Simulation summary

Formula & System & Functional & Al-C distance in the transition state (breaking bond) [Å] & Magnitude of the transition state's imaginary frequency (rigid slab) [cm-1] & Net Bader charge on the adsorbate in the transition state [e] & Zero-point correction to the forward barrier [eV] \\
\hline
reaction Al(Me-amd)(C2H5)* → Al(Me-amd)* + C2H5* on Al/Cu-terminated θ-CuAl2(101) & Me-amd: N,N'-dimethylacetamidinate & rev-vdW-DF2 & 2.53 & 67 & 0.35 & -0.02 \\